Computed values

[r²SCAN] Ga2Co2Ir2FeMn (space group P-4m2), Ti substitutional on Mn (Ti(Mn)), 1 in 4: energy of substitution = -1.38 eV
[HSE06+D3] SnZrS4 (space group P21/m): calculated bandgap energy = 1.93 eV
[PBEsol] FeCr4 (space group C2/m) (remark: without LO-TO splitting): ω_max(Γ) = 323 cm⁻¹
[r²SCAN] Ni2SrSb2 (space group P4/nmm), (100)-oriented surface, 6.7 Å film: WF = 3.82 eV
[r²SCAN] WIrCo2, (010) film, about 9 Å thick ({10-10} on the underlying hexagonal axes): total magnetic moment per atom = 0.58 μB per atom
[HSE06] MgK2Cl2I2 (space group I4/mmm), neutral H in an interstitial position (H(i)), 35-atom cell, from the pure elements (remark: doubtful: it includes the strain energy of another functional's geometry): formation energy = 2.31 eV
[HSE06] Ga2Ag3Au8 (space group Cmmm), (110)-oriented surface, 7.0 Å film (remark: doubtful: it includes the strain energy of another functional's geometry): surface energy σ = 0.69 J m-2
[r2SCAN+rVV10] Zn2PtCo (space group P4/mmm), Al substitutional on Zn (Al(Zn)), 1 in 16: electronic DOS in a window of about ±0.4 eV centered on the Fermi energy = 0.289 states/eV per atom, spin polarization near EF = -10.71 %, total spin moment per cell = 11.69 μ_B, largest single-site spin moment (m_max) = 1.670 μ_B
[r²SCAN] Bi2AuTe (space group R-3m): unit cell dimension a = 4.350 Å, length of lattice vector c = 21.44 Å, crystal density = 10.53 g/cm^3, mean NN distance = 3.002 Å, minimum nearest-neighbour distance = 2.911 Å
[PBEsol] PtPd2Ti3Ge2Si (space group Amm2) (remark: doubtful: the average over energy may be far from the value at the Fermi level itself, and can even change the other way): electronic DOS in a window of about ±0.4 eV centered on the Fermi energy = 0.648 states/eV per atom
[r2SCAN+SOC] L12 Rh3Ti: electronic DOS in a window of about ±0.4 eV centered on the Fermi energy = 0.836 states/eV per atom
[PBEsol] Zn2PSb3 (space group Cmc21): E_form = 0.11 eV atom⁻¹
[HSE06] Pt4Ru5 (space group I4/mmm) (remark: doubtful: it includes the strain energy of another functional's geometry): E_form = -0.02 eV atom⁻¹
[r²SCAN] Al6Ga2Ru (space group P31m), neutral Al on the Ga site (Al(Ga)), 27-atom cell: average outward movement of the atoms coordinating the defect site = 0.009 Å, maximum atomic displacement in the host lattice = 0.106 Å
[r2SCAN+SOC] Zr2Si (space group P-62m): electronic DOS in a window of about ±0.2 eV centered on the Fermi energy = 0.619 states/eV per atom
[vdW-DF2] Ni7PtGe5Si3 (space group Pm): electronic DOS in a window of about ±0.4 eV centered on the Fermi energy = 0.309 states/eV per atom